Task: estimate the r²SCAN-D4/SMD//B3LYP-D4 result for AcOOH-mediated oxidation of the silicon model compound Si(OH)F2–SiH3 at its Si–Si bond in water (3 further explicit waters, etchant at 1 mol/L, multistep oxidation) (remark: this method missed its lab check; the change with temperature is unreliable).
Answer: log10 of the Eyring rate per bond in s⁻¹ (80 °C, 1 mol/L of etchant) 6.2

Q: What does PBE0-D3(BJ)/SMD//B3LYP-D4 give for H3O⁺-assisted Si–O bond cleavage by HF in the low-k organosilicate cluster model Si(CH3)2(OH)-OSiH3 in aqueous solution (3 further explicit waters, etchant at 1 mol/L, its parts already together, direct path with no adduct) (remark: this method missed its lab check; the change with temperature is unreliable)?
A: The log10 of the Eyring rate per bond in s⁻¹ (80 °C, 1 mol/L of preassociated etchant) is -1.5.

Task: estimate the DLPNO-CCSD(T)/CBS//B3LYP-D4 plus ωB97M-V/SMD solvation result for H3O⁺-assisted hydrolytic P–F bond scission in aqueous [PH(O)2–F]⁻ (3 further explicit waters, etchant at 1 mol/L, associative path) (remark: this method missed its lab check; the change with temperature is unreliable; probably too high, as the hydronium must stay beside the bond).
Answer: log10 of the Eyring rate per bond in s⁻¹ (80 °C, 1 mol/L of etchant) -2.8 and log10 of the Eyring rate per bond in s⁻¹ (160 °C, 1 mol/L of etchant) -1.7

Q: What does ωB97M-V/C-PCM//B3LYP-D4 give for the aqueous-phase Ge–Ge cleavage reaction of Ge(GeH3)3-GeH3 (a cluster model for Ge) with F⁻ (3 further explicit waters, etchant at 1 mol/L, direct path with no adduct) (remark: this method missed its lab check; the change with temperature is unreliable; ωB97M-V's barriers for Ge and SiGe are far above those from measured etch rates)?
A: The log10 of the Eyring rate per bond in s⁻¹ (80 °C, 1 mol/L of etchant) is -13.0.

Q: What does ωB97M-V/C-PCM//B3LYP-D4 give for the aqueous reaction Si(NH2)2(OH)-OSiH3 + H3O⁺ (acid hydrolysis of the Si-O bond, silicon oxynitride cluster model) (3 further explicit waters, etchant at 1 mol/L, associative path) (remark: this method missed its lab check; the change with temperature is unreliable; probably overstates the barrier, as another protonated group would leave first)?
A: The log10 of the Eyring rate per bond in s⁻¹ (80 °C, 1 mol/L of etchant) is 2.7 and the log10 of the Eyring rate per bond in s⁻¹ (160 °C, 1 mol/L of etchant) is 4.2.

Task: estimate the ωB97M-V/C-PCM//B3LYP-D4 result for the aqueous cleavage of the Ge-Ge bond of Ge(SiH3)2(OH)-GeH3 (a cluster model of SiGe) by HF2⁻ (3 further explicit waters, etchant at 1 mol/L, direct path with no adduct) (remark: this method missed its lab check; the change with temperature is unreliable; ωB97M-V's barriers for Ge and SiGe are far above those from measured etch rates).
Answer: log10 of the Eyring rate per bond in s⁻¹ (80 °C, 1 mol/L of etchant) -8.9

Q: What does LC-ωPBE-D3(BJ)/SMD//B3LYP-D4 give for the cleavage of the Si–O bond in the Al silicate model cluster Si(OH)3-OAl(OH)2(H2O) by aqueous OH⁻ (3 further explicit waters, etchant at 1 mol/L, associative path) (remark: this method missed its lab check; the change with temperature is unreliable; the metal has fewer neighbors than in many solids, so may react far more easily than its film; the metal may hold too few waters; forms with a further bridge, which can be much lower, were left out)?
A: The log10 of the Eyring rate per bond in s⁻¹ (80 °C, 1 mol/L of etchant) is -3.6.

Q: What does ωB97M-V/C-PCM//B3LYP-D4 give for Si-O bond breaking by H2O, with assistance from H3PO4, in the water-solvated Si(OSiH3)2(OH)-OSiH3 cluster model of SiO2 (3 further explicit waters, etchant at 1 mol/L, associative path) (remark: this method missed its lab check; the change with temperature is unreliable)?
A: The log10 of the Eyring rate per bond in s⁻¹ (80 °C, 1 mol/L of etchant) is 0.8 and the log10 of the Eyring rate per bond in s⁻¹ (160 °C, 1 mol/L of etchant) is 0.9.

Q: What does PBE0-D3(BJ)/SMD//B3LYP-D4 give for the aqueous reaction between the OH⁻ anion and Si(OH)3-CH2SiH3 (a cluster analogue of SiC or SiCO) that breaks the Si–C linkage (no further explicit waters, etchant at 1 mol/L, associative path) (remark: this method missed its lab check; the change with temperature is unreliable; with so few waters the separated reactants lie too high, so the etchant seems too reactive)?
A: The log10 of the Eyring rate per bond in s⁻¹ (80 °C, 1 mol/L of etchant) is 0.0.

Task: estimate the ωB97M-V/C-PCM//B3LYP-D4 result for water attack facilitated by H3PO4(aq) on the SiN_x model cluster Si(NH2)F2-N(SiH3)2 with rupture of the Si–N bond (3 further explicit waters, etchant at 1 mol/L, associative path) (remark: this method missed its lab check; the change with temperature is unreliable; probably overstates the barrier, as another protonated group would leave first; ωB97M-V's Si-N barriers are far below those from measured etch rates).
Answer: log10 of the Eyring rate per bond in s⁻¹ (80 °C, 1 mol/L of etchant) 1.7 and log10 of the Eyring rate per bond in s⁻¹ (160 °C, 1 mol/L of etchant) 3.1

Task: estimate the ωB97M-V/C-PCM//B3LYP-D4 result for Ge-H cleavage by OH⁻(aq) in GeH3-H (3 further explicit waters, etchant at 1 mol/L, associative path) (remark: this method missed its lab check; the change with temperature is unreliable; rough, as its top isn't a saddle; ωB97M-V's barriers for Ge and SiGe are far above those from measured etch rates).
Answer: log10 of the Eyring rate per bond in s⁻¹ (80 °C, 1 mol/L of etchant) -5.5

Task: estimate the ωB97M-V/C-PCM//B3LYP-D4 result for Ge–Si bond oxidation by peracetic acid in water (Ge(SiH3)2F–SiH3 cluster model of SiGe) (3 further explicit waters, etchant at 1 mol/L, multistep oxidation) (remark: this method missed its lab check; the change with temperature is unreliable; ωB97M-V's barriers for Ge and SiGe are far above those from measured etch rates).
Answer: log10 of the Eyring rate per bond in s⁻¹ (80 °C, 1 mol/L of etchant) -2.5

Task: estimate the r²SCAN-D4/SMD//B3LYP-D4 result for the aqueous cleavage of the Si-O bond of Si(C3H7)(OH)2-OSiH3 (a cluster model of a low-k film or a silane's monolayer) by HF with H3O⁺ (3 further explicit waters, etchant at 1 mol/L, its parts already together, associative path) (remark: this method missed its lab check; the change with temperature is unreliable).
Answer: log10 of the Eyring rate per bond in s⁻¹ (80 °C, 1 mol/L of preassociated etchant) 1.4

Task: estimate the PBE0-D3(BJ)/SMD//B3LYP-D4 result for the aqueous cleavage of the Si-N bond of Si(OH)3-NH2 (a cluster model of silicon nitride) by water (4 further explicit waters, in pure water, associative path) (remark: this method missed its lab check; the change with temperature is unreliable; ωB97M-V's Si-N barriers are far below those from measured etch rates).
Answer: log10 of the Eyring rate per bond in s⁻¹ (80 °C, in pure water) 4.1 and log10 of the Eyring rate per bond in s⁻¹ (160 °C, in pure water) 3.7

Task: estimate the LC-ωPBE-D3(BJ)/SMD//B3LYP-D4 result for the cleavage of the Si–N bond of the silicon nitride cluster model Si(NH2)(OH)2-NH2 by H3PO4 in aqueous solution (3 further explicit waters, etchant at 1 mol/L, associative path) (remark: this method missed its lab check; the change with temperature is unreliable; ωB97M-V's Si-N barriers are far below those from measured etch rates).
Answer: log10 of the Eyring rate per bond in s⁻¹ (80 °C, 1 mol/L of etchant) 7.0 and log10 of the Eyring rate per bond in s⁻¹ (160 °C, 1 mol/L of etchant) 8.4

Task: estimate the LC-ωPBE-D3(BJ)/SMD//B3LYP-D4 result for the aqueous cleavage of the Ge-H bond of GeH(GeH3)2-H (a cluster model of germanium) by HF (no further explicit waters, etchant at 1 mol/L, direct path with no adduct) (remark: this method missed its lab check; the change with temperature is unreliable; ωB97M-V's barriers for Ge and SiGe are far above those from measured etch rates).
Answer: log10 of the Eyring rate per bond in s⁻¹ (80 °C, 1 mol/L of etchant) -14.1